crystal  case  method  nearest-neighbour Sn–B distance, charge state -1 [Å]  off-center distance of the Sn dopant, charge state -1 [Å]
cubic BP  Sn(P) defect  DFT-r2SCAN  2.14  0.01